When GaAl3PSb3 in R3m is calculated with GGA-PBEsol, the average DOS within approximately ±0.4 eV of the Fermi level is 0.063 states/eV per atom. When P substituting for Se in Y$_4$CSeS$_2$ in #10 (16.7% P substitution) is calculated with HISS, the average DOS within approximately ±0.4 eV of the Fermi level is 0.228 states/eV per atom. We ran GGA-PBEsol on a neutral vacant Au site (site 2 of 4) in Sn$_8$CuAu$_7$ in #164 (supercell size: 48 atoms) and found that its average DOS within approximately ±0.4 eV of the Fermi level is 0.359 states/eV per atom. We ran r²SCAN on a neutral vacant Zn site (site 1 of 2) in Zn$_4$TiZr$_5$ in #123 (supercell size: 40 atoms) and found that its average DOS within approximately ±0.4 eV of the Fermi level is 0.846 states/eV per atom. We ran GGA-PBEsol on Pt substituting for Ni in MnPdNiAu in I-4m2 (1 in 8) and found that its average DOS within approximately ±0.4 eV of the Fermi level is 0.893 states/eV per atom, its spin polarization around the Fermi energy is -3.56 %, its net μ$_{spin}$ per cell is 0.528 μB and its maximum site-projected spin moment is 3.762 μB. When a neutral Pd-on-Pt antisite (site 3 of 5) in WPt14Pd in P4/mmm (32-atom cell) is calculated with BEEF-vdW, the average DOS within approximately ±0.4 eV of the Fermi level is 1.296 states/eV per atom. We ran BEEF-vdW on Sn substituting for Ga (next to 8 Ga and 1 Ge) in Ga$_8$Ge in #12 (on 1 of 24 sublattice sites) and found that its average DOS within approximately ±0.4 eV of the Fermi level is 0.425 states/eV per atom. When PtTi$_6$Te$_2$ in #189 is calculated with HSE03, the average DOS within approximately ±0.4 eV of the Fermi level is 0.542 states/eV per atom. We ran GGA-PBEsol on a neutral Hf vacancy (site 1 of 2) in Hf4ZnC2Sb in P-6m2 (32-atom cell) and found that its average DOS within approximately ±0.4 eV of the Fermi level is 0.478 states/eV per atom. We ran HSE on NiMg$_2$Si(10$\bar{1}$0) in #194 (film thickness 3.5 Å) and found that its average DOS within approximately ±0.4 eV of the Fermi level is 0.352 states/eV per atom. We ran r²SCAN on Hg substituting for Ga in BiGaZr$_6$ in #200 (on 1 of 4 sublattice sites) and found that its average DOS within approximately ±0.4 eV of the Fermi level is 1.106 states/eV per atom. When Pd substituting for Au in Sn$_3$AuBa$_2$ in #69 (on 1 of 4 sublattice sites) is calculated with optB88-vdW, the average DOS within approximately ±0.4 eV of the Fermi level is 0.444 states/eV per atom.